Computed values

rutile tin(IV) oxide in P4_2/mnm, #136, -1% uniaxial strain along [001] by DFT-LDA (remark: without LO-TO splitting) -> highest Γ-point phonon frequency 745 cm-1; vs observed: unstrained SnO2 (rutile, P42/mnm): highest zone-centre phonon = 782 cm⁻¹ (single crystal, B2g, Raman active)
La2ScAlO6 in P4/mmm, #123 by SevenNet-0 (machine-learned potential) (remark: without LO-TO splitting) -> highest Γ-point phonon frequency 726 cm-1